[r2SCAN+SOC] Pd4CuSi3 (space group P4/mmm): atomic volume = 14 Å³ per atom
[hybrid DFT (HSE06)] 9R-ZnS (space group R3m): max. Γ phonon freq. (computed cell) = 336.5 cm-1
[r2SCAN+SOC] RuPtAl2 (space group Pmmm): E_form = -1.0 eV atom⁻¹
[PET-OMAD-S (machine-learned potential)] Ag2CaPbBr6 (space group R3): elastic modulus C44 = 8.06 GPa, Hill-averaged Poisson ratio = 0.403, polycrystalline P-wave velocity = 2.766 km s⁻¹, transverse acoustic velocity vT in polycrystalline form = 1.114 km s⁻¹, θD from elastic constants = 121.5 K
[DFT-PBEsol] NbMoSi4 (space group C2/m): polycrystalline P-wave velocity = 8.229 km s⁻¹, transverse acoustic velocity vT in polycrystalline form = 5.088 km s⁻¹, θD from elastic constants = 695.5 K
[GAM] In2AlGaSe4 (space group C2) (remark: doubtful: it relaxed to a cell whose proportions differ from the given one's by over 8%): atomic volume = 33 Å³ per atom
[DFT-PBEsol] Au4BC (space group P4/mmm): E_form = 1.1 eV atom⁻¹
[vdW-DF-cx] Sr2SI2 (space group R-3m): bulk elastic modulus = 19 GPa
[DFT (LDA)] SnGeSi (space group P-3m1), +4.5% biaxial strain parallel to (0001): average DOS within approximately ±0.2 eV of the Fermi level = 0.080 states/eV per atom
[DFT-PBEsol] La4Al3GaO12 (space group P-1): atomic volume = 11 Å³ per atom
[DFT-PBEsol] Ga2AlPSb2 (space group I-4m2): calculated Eg = 0.4 eV
[evGW@r2SCAN] GaAlBP3 (space group Imm2): calculated Eg = 1.7 eV